compound & symmetry & case & functional & density of states within about 0.4 eV of the Fermi energy [states/eV per atom] \\
\hline
Y3Ge5 & P-62c & Ca substituting for Y, 1 in 12 & HSE03 & 0.294 \\